First-principles data

DFT (PBEsol) run on W3Mo (space group P2/m) finished: volume = 15.6 Å3/atom